Simulation summary

| Crystal | System | Functional | Pb–O_carboxyl bond distance [angstrom] | Shortest lead–water bond length [angstrom] | Longest Pb–O(aqua) distance [angstrom] |
|---|---|---|---|---|---|
| aqueous [Pb(C4H5O6)(H2O)4]⁺ | roughly square pyramidal, singlet, ligand bound by 1 carboxyl O, protonated at alcohol O ×2 and carboxyl O; ligand, in any protonation state: L-tartrate | B3LYP-D4/C-PCM with no outer waters | 2.495 | 2.545 | 2.685 |